r2SCANh predicts that Ca32MnTi7N32 in #1 has a formation energy per atom of -1.3 eV atom⁻¹.